Formula & Symmetry & Method & Result \\
\hline
C16H11BrN2O3 & P-1 & r²SCAN+rVV10 & Bader volume averaged over C sites 9.8 Å^3; Bader volume averaged over H sites 6.5 Å^3; Bader volume averaged over O sites 15.4 Å^3; Bader volume averaged over N sites 11.2 Å^3; Bader volume averaged over Br sites 35.8 Å^3 \\
Cs5IF4 & C2/m & r²SCAN+rVV10 & Bader volume averaged over Cs sites 37.1 Å^3; Bader volume averaged over I sites 59.1 Å^3; Bader volume averaged over F sites 18.5 Å^3 \\
tetragonal V$_2$Ru$_3$ intermetallic & I4/mmm & r2SCAN meta-GGA & Bader volume averaged over V sites 8.8 Å^3; Bader volume averaged over Ru sites 16.7 Å^3 \\
tetragonal scandium platinum germanide (Sc$_2$PtGe$_2$) & P4/mbm & r2SCAN meta-GGA & Bader volume averaged over Sc sites 11.5 Å^3; Bader volume averaged over Pt sites 25.6 Å^3; Bader volume averaged over Ge sites 19.9 Å^3 \\
Gd2S3-type Y$_2$O$_3$ & - & r2SCAN meta-GGA & Bader volume averaged over Y sites 12.1 Å^3; Bader volume averaged over O sites 13.3 Å^3 \\
rhombohedral cesium cobalt plutonium chloride (CsCo$_2$PuCl$_8$) & R32 & r²SCAN+U & Bader volume averaged over Cs sites 39.8 Å^3; Bader volume averaged over Co sites 13.0 Å^3; Bader volume averaged over Pu sites 22.3 Å^3; Bader volume averaged over Cl sites 33.3 Å^3 \\
rhombohedral yttrium scandium nitride (YScN$_2$) & R-3m & r2SCAN meta-GGA & Bader volume averaged over Y sites 12.4 Å^3; Bader volume averaged over Sc sites 9.1 Å^3; Bader volume averaged over N sites 15.2 Å^3 \\
Fe3Pt5 & Ibam & r2SCAN meta-GGA & Bader volume averaged over Fe sites 9.8 Å^3; Bader volume averaged over Pt sites 17.2 Å^3 \\
Ac5W2O12 & P1 & r²SCAN+U & Bader volume averaged over Ac sites 22.5 Å^3; Bader volume averaged over W sites 11.0 Å^3; Bader volume averaged over O sites 15.7 Å^3 \\
orthorhombic yttrium hafnium zirconium nitride (YHf$_2$ZrN$_4$) & Imma & r2SCAN meta-GGA & Bader volume averaged over Y sites 12.3 Å^3; Bader volume averaged over Hf sites 11.1 Å^3; Bader volume averaged over Zr sites 12.4 Å^3; Bader volume averaged over N sites 13.0 Å^3 \\
triclinic C$_{21}$H$_{13}$ClO & P-1 & r²SCAN+rVV10 & Bader volume averaged over C sites 10.6 Å^3; Bader volume averaged over H sites 6.5 Å^3; Bader volume averaged over O sites 17.2 Å^3; Bader volume averaged over Cl sites 30.3 Å^3 \\
Sr2HoRuO6 & P21/c & r2SCAN meta-GGA & Bader volume averaged over Sr sites 16.4 Å^3; Bader volume averaged over Ho sites 12.4 Å^3; Bader volume averaged over Ru sites 9.7 Å^3; Bader volume averaged over O sites 13.5 Å^3 \\
rhombohedral Y$_4$Pt$_3$ intermetallic & R-3 & r2SCAN meta-GGA & Bader volume averaged over Y sites 15.9 Å^3; Bader volume averaged over Pt sites 33.4 Å^3 \\
triclinic C$_{19}$H$_{12}$ClF$_3$O$_3$ & P-1 & r²SCAN+rVV10 & Bader volume averaged over C sites 9.9 Å^3; Bader volume averaged over H sites 5.6 Å^3; Bader volume averaged over O sites 15.4 Å^3; Bader volume averaged over Cl sites 31.5 Å^3; Bader volume averaged over F sites 15.1 Å^3 \\
orthorhombic ordered PtIn$_{0.5}$Ga$_{1.5}$ & Pmc2$_1$ & r2SCAN meta-GGA & Bader volume averaged over Pt sites 22.2 Å^3; Bader volume averaged over In sites 16.6 Å^3; Bader volume averaged over Ga sites 13.6 Å^3 \\
LaNiSi & I41md & r2SCAN meta-GGA & Bader volume averaged over La sites 21.8 Å^3; Bader volume averaged over Ni sites 18.0 Å^3; Bader volume averaged over Si sites 21.5 Å^3 \\